At the PBEsol on HSE06 geometries level, W_{Hf}–V_{O} in ordered Hf0.5Zr0.5O2 (Pc, no. 7) (polar orthorhombic phase, Hf and Zr in alternate (001) planes, charge +1, spin 1/2, on the O site with 2 Hf and 2 Zr at a mean 2.19 Å, about C1 symmetry, nucleus: Zr with 7 O at 2.02 to 2.27 Å, 3.44 Å from the atom with the most spin) (remark: hardly checked against measurements for such a metal; the isotropic part is numerically unsure by about 3 MHz; the isotropic part lacks core polarization) shows an isotropic hyperfine parameter a for zirconium-91 of -6.71 MHz.